Computed values

ωB97M-V/C-PCM//B3LYP-D4 predicts that Si-Si bond cleavage in Si(SiH₃)(OH)₂-SiH₃ (a cluster model of silicon) by F⁻ in aqueous solution (etchant at 1 mol/L, no additional explicit waters, associative path) (remark: this method missed its lab check; with so few waters the separated reactants lie too high, so the etchant seems too reactive) has a Gibbs free energy change from the separated reactants to the product complex at 25 °C of -130.6 kJ mol⁻¹.

PBE0-D3(BJ)/SMD//B3LYP-D4 gives the aqueous cleavage of the Si-O bond of Si(OH)3-OB(OH)3⁻ (a cluster model of borosilicate glass) by two HF (associative mechanism, 3 additional explicit waters, preformed etchant complex at 1 mol/L) (remark: this method missed its lab check) a Gibbs free energy change from the separated reactants to the product complex at 25 °C of -24.1 kJ mol⁻¹.